Simulation summary

formula  space group  experimental value  functional  calculated band gap [eV]
orthorhombic AlScN2  Pmc21  -  DD-r²SCANH  4.8
8H-zinc sulphide  P63mc  band gap = 3.83 eV (8H)  an optimally tuned hybrid with spin-orbit coupling  4.1
Ga2VO4  Imma  -  HSE06  0.5
BeZnGe2Sb4  I-42m  -  HSEsol  0.0